Simulation summary

| Crystal | Symmetry | System | Method | Remark | Formation energy [eV per atom] |
|---|---|---|---|---|---|
| Ga<sub>2</sub>AlIn<sub>3</sub>As<sub>3</sub>Sb<sub>3</sub> | P31m | - | HSE06 | - | -0.32 |
| Ti2Ni-type PtHf<sub>2</sub> | - | - | BLYP | doubtful: it includes the strain energy of another functional's geometry | -0.78 |
| AcCsTe<sub>2</sub> | R-3m | - | r2SCAN+D4+SOC | doubtful: it includes the strain energy of another functional's geometry | -1.77 |
| PtCo3Rh2Al6 | Amm2 | - | r²SCAN | doubtful: it includes the strain energy of another functional's geometry | -0.84 |
| Al<sub>2</sub>V<sub>3</sub>C | P4<sub>1</sub>32 | - | optB86b-vdW | doubtful: it includes the strain energy of another functional's geometry | -0.43 |
| GaSrSi | P-6m2 | - | PBEsol | - | -0.51 |
| Al<sub>2</sub>Pt<sub>2</sub>LaMg | P-3m1 | - | PBEsol | - | -0.93 |
| SrP<sub>3</sub> | C2/m | - | HSE06 | doubtful: it includes the strain energy of another functional's geometry | -0.72 |
| RuSc<sub>6</sub>Se<sub>2</sub> | P-62m | - | WC | doubtful: it includes the strain energy of another functional's geometry | -0.91 |
| Ag3AuIn8 | P422 | - | LDA | - | -0.10 |
| Al<sub>3</sub>Ga<sub>2</sub>PdMg<sub>3</sub> | P-62m | - | PBEsol | - | -0.32 |
| In<sub>2</sub>TaTi | P4/mmm | - | OFR2 | doubtful: it includes the strain energy of another functional's geometry | -0.04 |
| InAg<sub>2</sub>CuP<sub>2</sub>O<sub>8</sub> | C2/m | - | r²SCAN | - | -1.72 |
| Sc2Ag2Ti2Se5S3 | Cm, monoclinic | - | PET-OMAD-S (machine-learned potential) | - | -1.16 |
| PbN3Br | Pnma, orthorhombic | - | WC | doubtful: it includes the strain energy of another functional's geometry | -0.10 |
| Hf2SSe3 | P21/m | sheet, 1 layer | LDA | doubtful: it includes the strain energy of another functional's geometry | -1.36 |